DFT results

## Na2HgSe2 (I4/mmm), +1.6% biaxial strain in the (001) plane
DFT (LDA) results
calculated direct gap E_g,dir: 1.309 eV

## MgCN2 (R-3m)
DFT-HSE06 results
volume per atom: 10.9 Å3/atom

## tetragonal Nb-Ir-Zn compound Nb2IrZn (P4/mmm)
DFT-r2SCAN results
basal-plane ρλ: 6.331 10⁻¹⁶ Ω m²
bulk resistivity × MFP, c direction: 15.07 10⁻¹⁶ Ω m²

## orthorhombic Au2GeSe2Te (Imm2)
GAM results
DOS within ~0.2 eV of E_F: 0.191 states/eV per atom

## trigonal V-Fe compound V2Fe (P-3m1), at 7.5 GPa
HISS results
remark: without LO-TO splitting
highest-frequency Γ mode without LO–TO splitting: 349 cm⁻¹

## tetragonal calcium zinc sulfide (CaZn4S5) (I-4m2), cell parameters taken from CaZn4Se5
DFT-HSE06 results
calculated direct gap E_g,dir: 2.719 eV

## half-Heusler IrNbGe, -3% strain applied along the [111] axis
DFT-PBEsol results
calculated bandgap: 0.50 eV

## B11 TiAg
DFT-r2SCAN results
bulk resistivity × MFP, c direction: 19.83 10⁻¹⁶ Ω m²

## orthorhombic NaO2Cl (Cmcm)
r2SCAN+D4 results
volume per atom: 14.7 Å3/atom

## delafossite copper indium oxide (R-3m), uniaxial [0001] strain of +1%, laterally clamped
DFT-r2SCAN results
average nearest-neighbor distance: 1.935 Å
minimum first-shell distance around In: 2.194 Å
largest In–ligand distance in the first coordination shell: 2.194 Å

## cubic titanium gallium carbide (Ti6Ga2C) (Fm-3m)
MACE-MPA-0 (machine-learned potential) results
formation enthalpy: -0.51 eV per atom

## tetragonal Y-Zn-In compound Y2ZnIn (P4/mmm), uniaxial [001] strain of +2.4%, laterally clamped
DFT-r2SCAN results
remark: without LO-TO splitting
highest-frequency Γ mode without LO–TO splitting: 146 cm⁻¹